DFT results

1. bare Ag(111), ordered monolayer of the phosphonic acid C4H11O3P (R-PO(OH)2 → RPO3* + H2, R = butyl): optB88-vdW on rev-vdW-DF2 geometries (remark: this kind of calculation missed its lab check) optimal packing density among 3.47, 3.97 and 4.63 (lowest energy per molecule) 3.47 molecules/nm²
2. bare Rh(111), ordered monolayer of the carboxylic acid C12H24O2 (R-COOH → RCOO* + ½ H2, R = undecyl): BEEF-vdW on rev-vdW-DF2 geometries (remark: this kind of calculation missed its lab check) optimal packing density among 4.02, 4.6 and 5.36 (lowest energy per molecule) 5.36 molecules/nm²
3. clean Ta(110) single-crystal surface, ordered monolayer of the phosphonic acid C11H23O3P (R-PO(OH)2 → RPO3H* + ½ H2, R = undec-10-enyl): r2SCAN+rVV10 on rev-vdW-DF2 geometries (remark: this kind of calculation missed its lab check) optimal packing density among 3.72, 4.35 and 5.21 (lowest energy per molecule) 3.72 molecules/nm²